r2SCAN+rVV10 run on RuO4 on aminated m-HfO2(001) (3.8 bridging NH2 and 3.8 bridging OH per nm²), coverage 0.95 per nm², intact (remark: the surface is metastable, as it has a lower form) finished: surface deformation energy = 0.10 eV, E_def(adsorbate) = 0.03 eV, adsorbate-slab interaction energy, excluding deformation energies = -0.91 eV, non-local dispersion part of the adsorption energy = -0.33 eV, ΔZPE of adsorption = 0.01 eV, harmonic wavenumber of the highest-frequency adsorbate mode = 973 1/cm